At the DFT-PBEsol level, rhombohedral Cd2Al3InO8 (R-3m) shows a relative permittivity ε_r (electronic contribution, averaged over directions) of 4.163 and a n_∞ (orientational average) of 2.040.